* As3Ga2In2Sb(010) slab [Cm, monoclinic], film 6.3 angstroms in thickness: DFT-r2SCAN E_vac − E_CBM 4.60 eV
* scandium indium aluminum nitride Sc2InAlN4 [P4mm, tetragonal], (110) slab, film 8.9 angstroms in thickness: DFT-PBEsol E_vac − E_CBM 3.03 eV
* InGeS3, Te substituting for S in a sheet, 16.7% Te: DFT (LDA) (remark: doubtful) E_vac − E_CBM 4.86 eV
* barium iodide BaI4 [P-1, triclinic], (010) slab, film 15.7 angstroms in thickness: DFT (LDA) E_vac − E_CBM 4.49 eV
* CaAg2GeS4 [I222], (100) surface, 16.9 Å film: DFT-PBEsol E_vac − E_CBM 4.55 eV
* calcium zinc arsenide CaZnAs [C2/m, monoclinic], (001) slab, film 12.7 angstroms in thickness: SG4 E_vac − E_CBM 2.55 eV
* lead cadmium sulfide Pb2CdS3 [Imm2, orthorhombic], (100) slab, film 10.6 angstroms in thickness: SCAN+rVV10 E_vac − E_CBM 4.20 eV
* Ag2ZnSiO4 [I-4], (100) surface, 9.9 Å film: DFT-PBEsol E_vac − E_CBM 5.67 eV
* At5K4Na(11-20) slab [R-3m, rhombohedral], film 5.0 angstroms in thickness: HSEsol E_vac − E_CBM 2.06 eV
* potassium manganese fluoride KMnF4 [P2_1/c, monoclinic], (010) slab, film 7.7 angstroms in thickness: DFT-PBEsol E_vac − E_CBM 3.84 eV
* rubidium lithium rhodium hydride Rb2LiRhH6 [P-3m1, trigonal], (11-20) slab, film 11.8 angstroms in thickness: DFT-PBEsol E_vac − E_CBM 1.59 eV
* Cs2AgBiCl6 [I4/m], (100) surface, 3.8 Å film: DFT-HSE06 E_vac − E_CBM 5.21 eV